[B2GP-PLYP-D3(BJ)//ωB97X-D3(BJ)] gas-phase dissociative electron attachment e⁻ + Hf(NH2)(NMe2)3 → Hf(NH2)(NMe2)2 + NMe2⁻ (remark: not checked against measurements): minimum energy thermochemically required for the reaction at 0 K = 3.69 eV
[PBE0-D3(BJ)//ωB97X-D3(BJ)] the gas-phase dissociative electron attachment e⁻ + TeH(CF3) → Te(CF3) + H⁻ (remark: not checked against measurements): minimum energy thermochemically required for the reaction at 0 K = 2.10 eV